Simulation summary

[r2SCAN+rVV10] low-cristobalite SiO2(101) (single-silanol coverage: 4.9 nm⁻²), band of the bend of OH bonded to Si (the lower in wavenumber of 2 such; one mode per cell) at the reacting site after the step O-H* + SiMe3(NEt2) → O-SiMe2(NEt2)* + CH4, 1.6 nm² supercell (remark: not checked against measurements; the product may have lower forms): infrared intensity (per cell, field normal to the surface) = 23 km/mol
[DD-r2SCAN] monoclinic HfO2, vacancy–silicon complex (V_O–Si_Hf), 3-fold Hf-coordinated O site, mean distance 2.08 Å, total magnetic moment 0 μB for q = 0 and 1 μB for q = -1 (remark: one vibration describes it poorly; the carrier changes its orbital on the way; the host also self-traps holes; such barriers missed their lab check, and real ones can be far lower): Marcus capture barrier (hole capture at charge -1) = 2.23 eV